When Ta2Nb2CrN5 (I4mm, tetragonal) is calculated with r2SCAN+rVV10 (remark: not the ground state), the mean density of states in a window of roughly ±0.2 eV centred on EF is 0.376 states/eV per atom, the spin polarisation in the vicinity of the Fermi level is 6.92 % and the maximum site-projected spin moment is 2.639 Bohr magnetons.